Compound & Space group & Case & Functional & Result \\
\hline
SrCd2Sb2 & Pnma & - & r2SCAN+rVV10 & bulk modulus 41 GPa \\
monoclinic ZnGa$_7$ & No. 6 & - & r²SCAN & volume 19 Å³ per atom \\
monoclinic HfZr$_5$C$_6$ & No. 12 & - & r²SCAN & volume 13 Å³ per atom \\
orthorhombic Pd$_5$Au$_2$In$_2$ (110) & No. 63 & - & r²SCAN & surface energy 1.4 J/m² \\
cubic Mg$_3$MnO$_4$ & No. 221 & temperature: 300 & Boltzmann equation in PET-OMat, on a structure that the potential relaxed and DFT didn't & mean lattice thermal conductivity at 300 K by the Boltzmann equation in a learned potential 17.16 W/(m K); lattice thermal conductivity in its best direction at 300 K by the Boltzmann equation in a learned potential 17.16 W/(m K); lattice thermal conductivity in its worst direction at 300 K by the Boltzmann equation in a learned potential 17.16 W/(m K); ratio of the best direction's lattice thermal conductivity to the worst's at 300 K by the Boltzmann equation in a learned potential 1.00; mean lattice thermal conductivity with one isotope of each element at 300 K by the Boltzmann equation in a learned potential 17.51 W/(m K); mean width of the phonons, as a share of their frequency, at 300 K by the Boltzmann equation in a learned potential 1.92 % \\
orthorhombic Ba$_3$Mn$_7$O$_{10}$ & No. 47 & - & r2SCAN+U & bulk modulus 117 GPa \\
rhombohedral Nb$_2$B$_2$C & No. 166 & spin-orbit: if heavy & isotropic Eliashberg theory in r2SCAN & superconducting temperature by isotropic Eliashberg theory 11.5 K \\
tetragonal MoB (105) & - & - & r²SCAN & work function 5.0 eV \\